Computed values

Task: estimate the r2SCAN+rVV10 result for GaAs(110) on NaCl(110), lattice match 3.
Answer: work of separation 0.651 J/m², shortest distance across 2.56 Å and interface dipole 1.48 eV

Task: estimate the r2SCAN+rVV10 result for Ca2SiO4(100) on GaAs(110).
Answer: work of separation 0.467 J/m², shortest distance across 1.97 Å and interface dipole -1.59 eV

Task: estimate the r2SCAN+rVV10 result for Co2MnGe(110) on Na2Se(110), lattice match 2 (remark: this method failed a lab check: work of separation).
Answer: work of separation 0.918 J/m²

Q: What does r2SCAN+rVV10 give for Fm-3m BaO(100) on P-3m1 La2O3(0001)?
A: The work of separation is 0.631 J/m², the shortest distance across is 2.39 Å and the interface dipole is -1.44 eV.